formula  symmetry  theory  remark  formation energy from the elements [eV/atom]
MgSnS3  Pnma  vdW-DF2  doubtful: it relaxed to a cell whose proportions differ from the given one's by over 8%  -0.80
Mg4HgZnTe6  P3m1  DFT (PBEsol)  -  -0.62
Bi$_{6}$S$_{2}$Se$_{2}$Te$_{5}$  C2/m  DFT (r2SCAN)  doubtful: it includes the strain energy of another functional's geometry  -0.33
BaSrAgZn  R3m  DFT (PBEsol)  -  -0.20
RhPt$_{2}$Mg$_{3}$  P4/mmm  TPSS  doubtful: it includes the strain energy of another functional's geometry  -0.68
HgCd3S2Te2  P3m1  DFT (LDA)  doubtful: it includes the strain energy of another functional's geometry  -0.39
CsLaTeSe  R3m  DFT (r2SCAN)  -  -1.91
Sr3Lu2O5Te  P4/mmm  hybrid DFT (HSE06)  -  -2.99
ZrNbAl$_{4}$  F-43m  DFT (LDA)  -  -0.42
Ba4MgIn  P4/mmm  SevenNet-0 (machine-learned potential)  -  -0.25
ScAu$_{5}$  P-62m  revTPSS  -  -0.39
ordered FeSn$_{0.5}$Ge$_{0.5}$  P4/mmm  DFT (r2SCAN)  -  0.56